Calculated properties

With r2SCAN, we obtain for the (13-1) surface of Zr2GeO6 (P2/c) a surface energy per unit area of 1.3 J/m2. With r²SCAN+rVV10, we obtain for CsNO3-II(10-12) a surface energy per unit area of 0.3 J/m2. Calculations on cubic BaNbO3(310) with r²SCAN+rVV10 yield a surface energy per unit area of 1.7 J/m2. Calculations on the (0001) surface of PtSnI6 (R-3) with r²SCAN+rVV10 (remark: may be polar) yield a surface energy per unit area of 0.4 J/m2. Calculations on BaIn2O4(111) (Pnma) with r2SCAN yield a surface energy per unit area of 1.1 J/m2. Calculations on GeSi(11-23) (R-3m) with r2SCAN yield a surface energy per unit area of 1.4 J/m2. Calculations on V4Cd2C3(0001) (R-3m) with r2SCAN yield a surface energy per unit area of 0.7 J/m2. Calculations on CaZrTeO6(0001) (P312) (differently terminated) with r2SCAN (remark: may be polar) yield a surface energy per unit area of 1.8 J/m2. Calculations on BeSiAs2(120) (Pna21) with r2SCAN (remark: perhaps lowered by a distortion) yield a surface energy per unit area of 0.8 J/m2. With r2SCAN, we obtain for the (010) surface of MgBe19S20 (Cc) a surface energy per unit area of 0.5 J/m2. With r2SCAN, we obtain for GeSiB5(201) (Cm) (remark: may be polar) a surface energy per unit area of 2.2 J/m2. With r2SCAN, we obtain for NaCu3Mn4O12(100) (Im-3) a surface energy per unit area of 1.3 J/m2. With r²SCAN+rVV10, we obtain for the (10-17) surface of BaPbTe2 (R-3m) a surface energy per unit area of 0.4 J/m2. Calculations on B6AsP5(151) (C222) with r2SCAN (remark: may be polar) yield a surface energy per unit area of 2.4 J/m2. With r2SCAN, we obtain for La5Zn3P3O5Br2(001) (P4/nmm) a surface energy per unit area of 0.1 J/m2. Calculations on Os4ZnAl6Si(10-1) (P21) with r2SCAN (remark: may be polar) yield a surface energy per unit area of 2.2 J/m2. With r²SCAN+rVV10, we obtain for InGeTe(0001) (R-3m) a surface energy per unit area of 0.1 J/m2. With r2SCAN, we obtain for Be5Ge2Si3N10(010) (Pna21) a surface energy per unit area of 2.4 J/m2. With r2SCAN, we obtain for the (021) surface of ZrGe2 (Cmcm) a surface energy per unit area of 1.1 J/m2. With r²SCAN+rVV10, we obtain for B2AsP(100) (P-4m2) a surface energy per unit area of 2.0 J/m2. With r²SCAN+rVV10, we obtain for Cs3As(11-21) (P63cm) (remark: may be polar) a surface energy per unit area of 0.3 J/m2. Calculations on the (11-21) surface of In2GaN3 (P61) with r2SCAN (remark: may be polar) yield a surface energy per unit area of 1.8 J/m2. Calculations on PbHg5Cd12Se6S12(101) (Cm) with r²SCAN+rVV10 yield a surface energy per unit area of 0.4 J/m2. With r2SCAN, we obtain for the (100) surface of PbSi3C4 (P-43m) (remark: may be polar) a surface energy per unit area of 1.8 J/m2.